Calculated properties

formula  symmetry  functional  remark  enthalpy of formation [eV/atom]
Pb2Zn2Se3Te  Pm  DFT (PBEsol)  -  -0.5
GeSiCSn  P3m1  rSCAN  doubtful: it includes the strain energy of another functional's geometry  0.5
Cd2Mg2S3Te  P3m1  MACE-MPA-0 (machine-learned potential)  -  -0.9
Cs2PdI2F4  C2/m  DFT (PBEsol)  doubtful: it includes the strain energy of another functional's geometry  -1.9